ScTi₃C₄ (111) surface (#221) | r²SCAN | surface formation energy: 1.94 J/m2
As₂Te₂O₉ (10-14) surface (#167) | r²SCAN | surface formation energy: 0.57 J/m2
Ca4LaBiTa2O12 (R3), (10-11) surface | r²SCAN (remark: perhaps lowered by a distortion) | surface formation energy: 1.11 J/m2
MgMnSe2 (P-4m2), (100) surface | r²SCAN | surface formation energy: 0.54 J/m2
CaIn₃N₄ (221) surface (#215) | r²SCAN+rVV10 | surface formation energy: 1.16 J/m2
Mg₃As₂I₁₂ (011) surface (#10) | r²SCAN | surface formation energy: 0.07 J/m2
YMgSi (0001) surface (#194) | r²SCAN | surface formation energy: 1.07 J/m2
Ba₂Sn (10-11) surface (#194) | r²SCAN | surface formation energy: 0.50 J/m2
magnesium dimolybdate (MgMo₂O₇) (#4), (100) face | r²SCAN | surface formation energy: 0.37 J/m2
Cs₂RbBiTe₃ (121) surface (#62) | r²SCAN+rVV10 | surface formation energy: 0.25 J/m2
LiScAl2 (Fm-3m), (210) surface | r²SCAN+rVV10 (remark: perhaps lowered by a distortion) | surface formation energy: 1.31 J/m2
Ti₂WB₄ (107) surface (#44) | r²SCAN | surface formation energy: 3.60 J/m2
Nb2MoSe (P42/nbc), (110) surface | r²SCAN | surface formation energy: 0.58 J/m2
TaNbAs₂ (105) surface (#44) | r²SCAN+rVV10 | surface formation energy: 2.30 J/m2
MgGeTeO₆ (100) surface (#102) | r²SCAN | surface formation energy: 1.27 J/m2
AlIrO3 (P63/mmc), (0001) surface | r²SCAN | surface formation energy: 2.00 J/m2
Ti₂W₃Re₂Os (10-11) surface (#166) | r²SCAN | surface formation energy: 3.55 J/m2
RuPtAl₂ (001) surface (#123) | r²SCAN | surface formation energy: 2.28 J/m2
CaNiCo₂O₆ (111) surface (#62) | r²SCAN+rVV10 | surface formation energy: 1.65 J/m2
Cs₄Dy₃BiS₈ (01-18) surface (#166) | r²SCAN | surface formation energy: 0.69 J/m2
Ba₂La₂HfTi₃O₁₀N₂ (1-10) surface (#1) | r²SCAN | surface formation energy: 1.03 J/m2
NiIrSi (F-43m), (331) surface, no spin | r²SCAN | surface formation energy: 2.27 J/m2
RuSe2 (Pa-3), (210) surface | r²SCAN | surface formation energy: 1.33 J/m2
VS₃ (102) surface (#11) | r²SCAN+rVV10 (remark: may be polar) | surface formation energy: 0.44 J/m2
calcium ferrate(IV) (CaFeO₃) (#62), (121) face | r²SCAN | surface formation energy: 0.98 J/m2
LaPt (112) surface (#63) | r²SCAN | surface formation energy: 1.01 J/m2
YMnCu₄ (211) surface (#216) | r²SCAN | surface formation energy: 1.56 J/m2
Nb₁₂Ge₃Sb (111) surface (#202) | r²SCAN | surface formation energy: 1.89 J/m2
Zr₄TiSnO₁₂ (101) surface (#4) | r²SCAN | surface formation energy: 1.28 J/m2
VW3 (Pm-3n), (100) surface | r²SCAN | surface formation energy: 3.42 J/m2
Th₄TiGe₄MoN₁₄ (201) surface (#81) | r²SCAN | surface formation energy: 1.38 J/m2
AlVS₄ (210) surface (#23) | r²SCAN+rVV10 | surface formation energy: 0.15 J/m2